DFT results

PBEsol predicts that Cu2CN2 (space group I4/mmm, tetragonal) (under biaxial strain of -2.25% in the (100) plane) has a volume of 11.7 Å³ per atom.

LDA predicts that AlPtCo2 (space group Pmmm, orthorhombic) has a theoretical band gap of 0.00 eV.